1. Y₃AsTe₂ (space group P-3m1, #164): PET-OMat-S (machine-learned potential) (remark: without LO-TO splitting) maximum zone-center phonon frequency (no LO-TO splitting) 200 cm-1
2. Ti₆AgTe₂ (space group P-62m, #189): GGA-PBEsol bulk modulus B_0 126 GPa
3. Ta2Co3Ni (space group R-3m): HSE density of electronic states g(E) within roughly 0.4 eV on either side of the Fermi level 0.604 states/eV per atom, modulus of rigidity (Hill average) 122.7 GPa, modulus of elasticity (Hill average) 317.6 GPa, highest Γ-point phonon frequency of the simulation cell 413.4 cm-1, Poisson's ratio from the Hill-averaged bulk and shear moduli 0.294, aggregate compressional wave velocity V_P 5.611 km/s
4. TaW5Mo2 (space group I4/mmm): DFT-LDA formation enthalpy -0.05 eV/atom